Calculated properties

harmonic transition-state theory on optB88-vdW//rev-vdW-DF2 predicts that the reaction CpH* → (Cp)* + H* on Rh(111) precovered with 7.9 CO per nm² (slab area 1.01 × 10⁻¹⁴ cm² per cell) (remark: the same calculation in rev-vdW-DF2 missed its lab check on clean surfaces' barriers; any barrier to entering the layer is left out) has a log₁₀ of the reaction probability per gas-surface collision at 300 °C, without blocking by the layer of 0.0.

DFT-r2SCAN gives an O atom (bonded to 1 In, 1 Ga and 1 Zn; 2.83 Å from the defect) at an O vacancy holding one H (charge +1; as H on metal; the missing O was bonded to 1 In, 1 Ga and 2 Zn; nearest metals Zn at 1.9 Å, In at 2.0 Å, Ga at 2.9 Å, Zn at 3.5 Å and Zn at 3.6 Å) in a-InGaZnO (In:Ga:Zn = 5:1:6) (remark: not checked against measurements; a learned potential made the glass; includes a lasting rearrangement of the glass; without the cell's charged background, about 0.2 eV higher per unit of positive charge; with the core hole its sign may differ) an O 1s binding energy shift without final-state effects, relative to the O average in the defect-free film of -0.21 eV and an initial-state O 1s core-level shift (CLS) from the same atom's binding energy in the pristine structure of -0.06 eV.

r2SCAN-D4//ωB97X-D3(BJ) predicts that the reactant complex of the gas-phase abstraction CuCl + H → Cu + HCl (multiplicity = 2) (remark: not checked against measurements) has an enthalpy minus the summed enthalpies of the isolated reactants, all at 298 K of -149.7 kJ/mol.

ωB97M-V//ωB97X-D3(BJ) gives electron-impact dissociative attachment of SnH3(SiH3) gas forming SnH2(SiH3) and H⁻ (remark: not checked against measurements) a thermochemical threshold at 0 K of 2.37 eV.

HISS predicts that nitrogen substituting for oxygen in amorphous InGaZnO4 with a low density of 5.24 g/cm³ (remark: a learned potential made the glass; not checked against measurements, and a related check on crystals missed) has a spread (1σ) of the +1/-1 defect transition level over sites of 0.26 eV and an RMS deviation of E(+1/-1) − EV from its site average of 0.26 eV.

CCSD(T)//ωB97X-D3(BJ) predicts that the gas-phase dissociative ionization e⁻ + triazole → C2H2N3 (SMILES C1=NC=N[N]1) + H⁺ + 2 e⁻ (parent molecule: 1,2,4-triazole) has a thermochemical threshold at 0 K of 18.22 eV.

ωB97M-V//ωB97X-D3(BJ) gives the gas-phase dissociation BH2(SiMe3)⁺ (rearranged) → BH2 + SiMe3⁺ (remark: not checked against measurements) a dissociation energy at 0 K of 1.58 eV.

PBEsol (partly with r2SCAN force constants) + T-matrix and Boltzmann transport gives a Br dopant on a C site (BrC) in 3C-silicon carbide [F-43m, cubic] (defects of charge +3 at 1×10²⁰ cm⁻³, 300 K, single-mode relaxation time approximation, no scattering by free electrons or holes) (remark: the same calculation in r2SCAN missed its lab check on dopants that give free carriers; the defect's scattering is probably a little low; may not be converged in the phonon mesh; from a small supercell, whose images affect the defect strongly) a ν at 50% cumulative κL of 2.0 THz and a phonon mean-free-path threshold below which 50% of heat conduction occurs of 1800 nm.

DFT-HSE06 predicts that an interstitial H atom adjacent to a N dopant on an O site (H_i–N_O) in monoclinic zirconia (ground-state configuration in each charge state) (remark: the pair may not be bound; its two charges lie on unlike sites or axes; not checked against measurements) has a (0/-2) charge transition level above the VBM at -1.5% hydrostatic volume change of 4.549 eV, a (0/-2) charge transition level above the VBM at +1.5% hydrostatic volume change of 4.478 eV, a CTL (0/-2) referenced to the valence band edge, +2% in-plane biaxial strain on (001) of 4.424 eV, a (0/-2) charge transition level above the VBM at -1% strain under uniaxial stress along [100] of 4.562 eV and a (0/-2) charge transition level above the VBM at +1% strain under uniaxial stress along [100] of 4.441 eV.

DFT-r2SCAN predicts that Sb on N's site at the I2 stacking fault on (0001) in AlN [P63mc] (charge 0) has a Bader charge on Sb at the site closest to the fault plane of -2.17 e, a nearest-neighbour distance of Sb at the site closest to the fault plane of 2.355 Å, a net atomic charge of Sb from Bader analysis, far from the fault of -2.20 e, a distance between Sb and its closest neighboring atom, far from the fault of 2.357 Å and a relaxation volume at a bulk-like site far from the fault plane of 24.5 Å3.

ωB97M-V//ωB97X-D3(BJ) predicts that the gas-phase dissociation CF2=CH⁺ → CF2 + CH⁺ (parent molecule: 2,2-difluorovinyl radical) (remark: not checked against measurements; a ground state's spin is unsure) has a dissociation energy at 0 K of 5.37 eV.

r2SCAN+rVV10 predicts that the reaction Al(CH3)* + F* + CH4(g) → Al(CH3)2* + HF(g) at a top Al atom (originally bonded to 5 F) on α-AlF3(11-20) (1.39 nm² cell) (remark: not checked against measurements; a state may be metastable) has a reaction energy of ligand uptake of 3.47 eV.

HISS predicts that amorphous In-Y oxide (In:Y = 5:1) (remark: a learned potential made the glass; not checked against measurements; larger cells give narrower gaps) has a theoretical energy gap including band-tail states of 3.32 eV.

DFT-r2SCAN gives the N_O defect in a-In-Ga-Zn-O with a cation ratio of In:Ga:Zn = 1:4:1 (remark: a learned potential made the glass; not checked against measurements, and a related check on crystals missed) a spread (1σ) of the +1/-1 defect transition level over sites of 0.24 eV and an RMS deviation of E(+1/-1) − EV from its site average of 0.18 eV.

harmonic transition-state theory on RPBE//rev-vdW-DF2 predicts that the reaction HCl* → Cl* + H* on Al-terminated θ-CuAl2(001) precovered with 9.6 Cl per nm² (slab area 1.46 × 10⁻¹⁴ cm² per cell) (remark: the surface itself rearranges; an adsorbed state may be short-lived; the layer has a lower arrangement that the search missed; may include a further rebuilding of the surface) has a log10(k_rev/s⁻¹) at 300 °C, per site at unit coverages of 0.2.

B2GP-PLYP-D3(BJ)//ωB97X-D3(BJ) gives the gas-phase dissociation MoO2(OMe) → MoO2 + OCH3 (remark: not checked against measurements) a bond dissociation energy at 0 K of 4.54 eV.